Simulation summary

Ag2AsS2 (space group C2/m) / r²SCAN / field gradient Vzz (As): 14.7 ×10²¹ V/m² / field gradient's asymmetry (As): 0.66 / quadrupole coupling size (As): 111 MHz / highest NQR line (As): 59.2 MHz
GaRb5Br6 (space group C2/m) / r2SCAN+rVV10 / field gradient Vzz (Ga): -0.09 ×10²¹ V/m² / field gradient's asymmetry (Ga): 0.25 / quadrupole coupling size (Ga): 0.373 MHz / highest NQR line (Ga): 0.189 MHz
AsSe6IF6 (space group P2/c) / r2SCAN+rVV10 / field gradient Vzz (As): 0.96 ×10²¹ V/m² / field gradient's asymmetry (As): 0.56 / quadrupole coupling size (As): 7.25 MHz / highest NQR line (As): 3.81 MHz / field gradient Vzz (I): 142 ×10²¹ V/m² / field gradient's asymmetry (I): 0.06
ZrCu2Bi2O4S2 (space group I4/mmm) / r²SCAN / field gradient Vzz (O): -2.29 ×10²¹ V/m² / field gradient's asymmetry (O): 0.45 / quadrupole coupling size (O): 1.42 MHz / highest NQR line (O): 0.410 MHz / field gradient Vzz (S): 1.90 ×10²¹ V/m² / field gradient's asymmetry (S): 0.00